* BaZnIn₃ in I4mm, #107, (100) surface plane, 4.7 Å thick: PBEsol work function Φ 3.68 eV
* Zn₇SSe₆ in Imm2, #44, v_Se⁰ (site 3 of 3), supercell of 28 atoms: HSE06 calculated widest band gap in the vicinity of the Fermi level 2.114 eV, calculated gap between the highest occupied and lowest unoccupied levels 2.114 eV
* Ti₃Co₂Cu₃ in P6̄2m, #189, (101̄0) surface plane, 16.8 Å thick: r2SCAN work function Φ 3.94 eV
* Pd₂AuCu₃ in P4/mmm, #123: PET-OMAD-S (machine-learned potential) formation energy -0.10 eV atom⁻¹
* SrNi₄O₈ in R3̄m, #166, N_Ni (site 1 of 2), 6.25% N-doped: r2SCAN spin polarisation in the vicinity of the Fermi level 48.34 %, net μ_spin per cell 6.996 μB
* Sr₄BiTe₂Br in I4/mmm, #139: MACE-MPA-0+D3(BJ) (machine-learned potential) (remark: without LO-TO splitting) highest optical phonon frequency at Γ 136 cm^-1
* LaPt₂PdSi₂ in P3̄m1, #164: r2SCAN mean density of states in a window of roughly ±0.2 eV centred on EF 0.414 states/eV per atom
* NbW₃Mo₂ in Imma, #74, (110) surface plane, 8.1 Å thick: MS0 mean density of states in a window of roughly ±0.2 eV centred on EF 0.756 states/eV per atom
* CaIrO3 in Cmcm, (110) surface, 12.1 Å film: r2SCAN mean density of states in a window of roughly ±0.2 eV centred on EF 0.357 states/eV per atom, spin polarisation in the vicinity of the Fermi level -32.66 %
* MgYPd, (001) film, ~13 Å thick, indexed on the ordered crystal's axes, outermost Y replaced by La: HSE06 calculated energy band gap 0.00 eV
* Ag5Se in P-62m, (10-10) surface, 8.7 Å film: AM05 (remark: doubtful) mean density of states in a window of roughly ±0.2 eV centred on EF 0.229 states/eV per atom
* Y₂Pd₃ZnSi₄ in P4̄m2, #115, Cu_Pd (5-fold site), substituted fraction x = 1/12: r2SCAN mean density of states in a window of roughly ±0.4 eV centred on EF 0.313 states/eV per atom
* Sn3Se3S in P21/m, sheet, 2 layers: optB86b-vdW E_vac − E_CBM 4.70 eV
* LaAgOSe in P4/nmm, (101) surface, 11.2 Å film: MACE-MPA-0 (machine-learned potential) specific surface energy 0.73 J m-2
* ordered GaAs₀.₇₅Sb₀.₂₅ in Pmm2, #25, v_As⁰ (site 2 of 2), 32-atom supercell, referenced to the pure elements: LDA (remark: doubtful: it includes the strain energy of another functional's geometry) energy of formation 3.30 eV
* VFeP in Pnma: optB86b-vdW calculated energy band gap 0.00 eV